Simulation summary

r²SCAN predicts that a VNi2Ga/α-Ga2O3(0001) Schottky contact has a specific interfacial energy of 1.23 J m-2.
r2SCAN+rVV10 with HSE06 band edges gives the P6_3/mmc WS2(0001)/P-3m1 TiS2(0001) heterojunction a barrier height for holes going from WS2 to TiS2 of 0.71 eV and a barrier height for electrons going from TiS2 to WS2 of 1.60 eV.
r2SCAN+rVV10 gives P6_3/mmc TaS2(0001) on top of P-3m1 ZrSe2(0001) a minimum interfacial distance of 3.32 Å and an interfacial dipole of 0.21 eV.
r2SCAN+rVV10 gives AgMg(110)/Pd2Si(11−21) (Fe2P type) a work of separation (WoS) of 2.34 J m-2, a work of adhesion (limited to the metal's work of cohesion) of 2.18 J m-2, a contact angle (CA) of 0 degrees and an interfacial spacing d of 2.09 Å.
r2SCAN with hybrid band edges gives a La0.9Hf0.1O1.13N0.28/4H-SiC gate stack (remark: a learned potential made the glass; this method failed a lab check: barrier for electrons) a conduction band offset (CBO, barrier for electrons) of 0.167 eV.
r2SCAN+rVV10 predicts that C2/m AlNbO4(110) on top of Fd-3m Bi2Sn2O7(110) has a work of interfacial separation of 1.19 J m-2, a minimum interfacial distance of 1.85 Å and an interfacial dipole of 0.87 eV.
r2SCAN+rVV10 predicts that R-3m Sb(0001) on top of R-3m Ba3Nb2O8(0001) has a minimum interfacial distance of 3.57 Å and an interfacial dipole of 0.64 eV.
r2SCAN+rVV10 with HSE06 band edges predicts that Fm-3m PbS(111) on R-3m GaGeTe(0001) has a barrier height for holes going from PbS to GaGeTe of 0.53 eV.
r2SCAN with HSE06 band edges gives a Mo3Ge/Si(110) Schottky contact an E_c − E_F at the interface of 0.53 eV and an E_F − E_v at the interface of 0.58 eV.
r2SCAN+rVV10 with HSE06 band edges predicts that the Pbca HfO2(001)/Pmc2_1 ScAlN2(010) [wurtzite (10-10)] heterojunction has a barrier height for holes going from HfO2 to ScAlN2 of -2.63 eV and a barrier height for electrons going from ScAlN2 to HfO2 of -0.83 eV.
r2SCAN+rVV10 predicts that Pd(111)/CoSi(001) (FeSi type) (remark: this method failed its lab check) has a work of separation (WoS) of 3.86 J m-2, a work of adhesion (limited to the metal's work of cohesion) of 3.78 J m-2 and a contact angle (CA) of 0 degrees.
r²SCAN predicts that Na on SiGe(110) has a specific interfacial energy of 0.27 J m-2.
r²SCAN gives amorphous Si0.6Ge0.4O2 on monolayer MoS2 (remark: a learned potential made the glass; this method failed its lab check) a density of the dielectric of 2.782 g/cm3 and an ε_inf (insulator) of 2.260.
r2SCAN+rVV10 predicts that TiN(001) on K-ended KMgF3(001) (cubic perovskite structure) (remark: the interface didn't stay intact) has an interfacial spacing d of 2.26 Å.
r2SCAN with HSE06 band edges gives a ScSe/Ge(001) Schottky contact (remark: this method failed its lab check) an E_c − E_F at the interface of 0.73 eV and an E_F − E_v at the interface of -0.08 eV.
r2SCAN+rVV10 with dielectric-dependent hybrid r2SCAN band edges gives P-4m2 CdZnTe2(112) [zincblende (110)] on I-42d ZnSnSb2(110), fit 2 (remark: not checked against measurements) a barrier height for holes going from CdZnTe2 to ZnSnSb2 of -0.87 eV and a barrier height for electrons going from ZnSnSb2 to CdZnTe2 of 0.61 eV.
r2SCAN with HSE06 band edges predicts that crystalline Tc on amorphous Al2O3 with 7 O/nm² between them (remark: a learned potential made the glass; doubtful) has an E_F − E_v at the interface of 2.983 eV.
r2SCAN+rVV10 gives R-3c AlF3(11-20) on top of Pm-3m NiAl(110) (remark: an idealized interface; this method failed its lab check) a relaxed-ion A/C of the interface of -5.4 m²/F and a relaxed-ion EOT penalty of -1.9 Å.
r2SCAN+rVV10 predicts that R-3c InF3(0001) on top of R-3c RhF3(0001) has a work of interfacial separation of 2.40 J m-2, a minimum interfacial distance of 1.98 Å and an interfacial dipole of -0.10 eV.
r2SCAN+rVV10 with HSE06 band edges predicts that Cu3Au(111) on ZrO2(210) (polar orthorhombic hafnia structure) has an E_c − E_F at the interface of 2.19 eV.
r2SCAN+rVV10 predicts that monolayer PbI2 on Pt(111) has an unrelaxed W_sep of 0.559 J m-2, a height of the monolayer above the substrate surface of 2.815 Å, a WF of the contact of 5.832 eV and a change in E_vac after adding the 2D layer of -1.175 eV.
r²SCAN gives a Re2P/GaSb(110) Schottky contact a specific interfacial energy of 1.50 J m-2.
r2SCAN+rVV10 with HSE06 band edges predicts that a film of Fd-3m NdMg2(100) on Pbam PbZrO3(001) (remark: this method failed a lab check: a barrier's change between two metals on one substrate; 4f levels left out) has an E_c − E_F at the interface of 0.00 eV and an E_F − E_v at the interface of 3.54 eV.
r2SCAN+rVV10 with HSE06 band edges gives a film of Pnma TiSi(110) on Pnma YCrO3(100) (remark: this method failed a lab check: a barrier's change between two metals on one substrate) an E_c − E_F at the interface of 1.66 eV and an E_F − E_v at the interface of 2.77 eV.